Simulation summary

Calculations on tetragonal Ge3Si in P-4m2, #115 with MACE-MPA-0 (machine-learned potential) yield an average volume per atom of 22.4 Å³ per atom.